Computed values

crystal & symmetry & functional & result \\
\hline
MgCoO3 & Pnma & r2SCAN+U & volume 9 Å³/atom \\
tetragonal Pr$_5$Ga$_3$ & P4/ncc, no. 130 & r²SCAN & electrons per atom (filled shells, Pr 5d) 2.1; band centre from the Fermi level (filled shells, Pr 5d) -1.28 eV; electrons per atom (filled shells, Ga 4s) 1.2; band centre from the Fermi level (filled shells, Ga 4s) -5.90 eV; electrons per atom (filled shells, Ga 4p) 2.3; band centre from the Fermi level (filled shells, Ga 4p) -1.33 eV \\
rhombohedral YCo$_2$Cu & R3m, no. 160 & r²SCAN & magnetisation 0.47 T; spin polarisation at Fermi level -5 % \\
monoclinic Tl$_2$Cd$_3$Cl$_8$ & C2/m, no. 12 & r2SCAN+rVV10 & mean Bader basin volume (Tl) 32.8 Å³; mean Bader basin volume (Cd) 15.9 Å³; mean Bader basin volume (Cl) 31.0 Å³ \\
trigonal SrCaCu$_2$Ge$_2$ & P$\bar{3}$m1, no. 164 & r²SCAN & nearest neighbours (Cu–Ge) 2.40 Å; nearest neighbours (Ca–Cu) 3.17 Å; nearest neighbours (Sr–Ge) 3.32 Å \\
tetragonal La$_2$Ag$_3$ZnSn$_4$ & P$\bar{4}$m2, no. 115 & r²SCAN & resistivity times mean free path along worst axis 84.7 ×10⁻¹⁶ Ω m² \\
trigonal K$_2$Fe(AsO$_4$)$_2$ & P$\bar{3}$, no. 147 & r2SCAN+U & electron density of states mass 19 m_e; effective density of conduction states at 300 K 2.1e+21 per cm³; distance to the next conduction band of its spin 1.70 eV; hole density of states mass 19 m_e; effective density of valence states at 300 K 2.1e+21 per cm³; distance to the next valence band of its spin 0.22 eV \\
orthorhombic LaIrCu$_4$ & Cmmm, no. 65 & r²SCAN & mean Bader basin volume (La) 20.0 Å³; mean Bader basin volume (Ir) 21.7 Å³; mean Bader basin volume (Cu) 13.0 Å³ \\